At the MS1 level, fluorite-type In2Au (+1.6% [111] uniaxial strain) (remark: doubtful) shows a strain energy per atom of -0.376 meV per atom.
According to optB86b-vdW, half-Heusler PtTiGe (+3% (110) biaxial strain, out-of-plane dimension fixed) has a strain energy per atom of 33.05 meV per atom and an average of the two in-plane principal stresses (tension taken as positive) of 9.301 GPa.
According to WC, CdHfN2 [R-3m] (+1.6% biaxial strain in the (0001) plane, other dimensions held) has a strain energy per atom of 9.920 meV per atom and an average of the two in-plane principal stresses (tension taken as positive) of 7.594 GPa.
According to MACE-MPA-0 (machine-learned potential), MnK2Cl4Br2 [I4/mmm] (+2.4% (001) biaxial strain, out-of-plane dimension fixed) has a strain energy per atom of 2.788 meV per atom and an average of the two in-plane principal stresses (tension taken as positive) of 0.609 GPa.
According to PBEsol, TiCu2Ag2Te4 [I-42m] (+1.5% (001) biaxial strain, out-of-plane dimension fixed) has a strain energy per atom of 3.856 meV per atom and an average of the two in-plane principal stresses (tension taken as positive) of 1.561 GPa.
At the PBEsol level, Zn2HgCdS4 [Cm] (-1.5% [010] uniaxial strain) shows a strain energy per atom of 1.016 meV per atom and a σ (uniaxial, tension positive) of -0.990 GPa.
At the MACE-MPA-0 (machine-learned potential) level, NbTlNa2O4 [I-42m] (biaxial ε_∥ = -1%, (001) plane) (remark: doubtful: it relaxed to a cell whose proportions differ from the given one's by over 8%) shows a strain energy per atom of 0.093 meV per atom and an average of the two in-plane principal stresses (tension taken as positive) of -0.091 GPa.
According to PBEsol, Ir2Sc3YMg4 [Amm2] (biaxial ε_∥ = -0.75%, (010) plane) has a strain energy per atom of 0.610 meV per atom and an average of the two in-plane principal stresses (tension taken as positive) of -0.585 GPa.
At the MACE-MPA-0 (machine-learned potential) level, LaSe2 [Immm] (+2.25% (010) biaxial strain, out-of-plane dimension fixed) shows a strain energy per atom of 7.169 meV per atom and an average of the two in-plane principal stresses (tension taken as positive) of 1.634 GPa.
At the rSCAN level, AlN [R3m] (-0.8% [0001] uniaxial strain) shows a strain energy per atom of 0.892 meV per atom and a σ (uniaxial, tension positive) of -3.369 GPa.
At the r²SCAN level, InGaAl2O6 [R-3] (+1% uniaxial strain along [0001], other dimensions held) shows a strain energy per atom of 0.971 meV per atom and a σ (uniaxial, tension positive) of 2.937 GPa.
According to PBEsol, ordered AlAs0.5Sb0.5 [P-4m2] (biaxial ε_∥ = +2.4%, (001) plane) has a strain energy per atom of 8.044 meV per atom and an average of the two in-plane principal stresses (tension taken as positive) of 2.035 GPa.
At the PBEsol+D3(BJ) level, AlBP2 [P-4m2] (uniaxial [110] strain of -1.5%, laterally clamped) shows a strain energy per atom of 1.959 meV per atom and a σ (uniaxial, tension positive) of -2.660 GPa.
According to LDA, CdZnSe2 [P-4m2] (-1% biaxial strain in the (001) plane) has a strain energy per atom of 0.954 meV per atom and an average of the two in-plane principal stresses (tension taken as positive) of -0.645 GPa.
At the PET-OMat-S (machine-learned potential) level, Sn2Au [R-3m] (+1.5% shear deformation between [11-20] and [0001]) shows a strain energy per atom of 0.056 meV per atom and a τ of 0.042 GPa.
At the LDA level, epsilon-InSe [P-6m2] (+3.38% shear strain between [1-100] and [0001]) shows a strain energy per atom of 1.115 meV per atom and a τ of 0.363 GPa.